{"compound": "unsupported (100) slab of rutile GeO₂ (space group P42/mnm) containing 6 cation layers", "system": "2×2 lateral supercell (A = 51 Å²), top and bottom surfaces each carrying 3 H₂O", "method": "PBEsol on r2SCAN+rVV10 geometries", "remark": "not checked against measurements", "formation energy from bulk rutile (P42/mnm) and free H₂O molecules at 0 K [meV per cation]": -15.7}